* amorphous mixed oxide of indium, gallium and zinc in the atomic proportions 10:1:1, O atom (of a hydroxyl; neighbours Zn at 1.99 Å (which has 5 O), In at 2.25 Å (6 O), In at 2.33 Å (5 O); H at 0.988 Å; 0.99 Å from the defect) at interstitial H (charge +1; as a hydroxyl; nearest metals Zn at 2.5 Å, In at 2.8 Å, In at 2.9 Å, In at 2.9 Å and In at 3.0 Å): LAK ΔSCF on r2SCAN geometries (remark: a learned potential made the glass; without the cell's charged background, about 0.2 eV higher per unit of positive charge) core-level O 1s binding-energy shift (relative to its element's mean in the defect-free film) 1.56 eV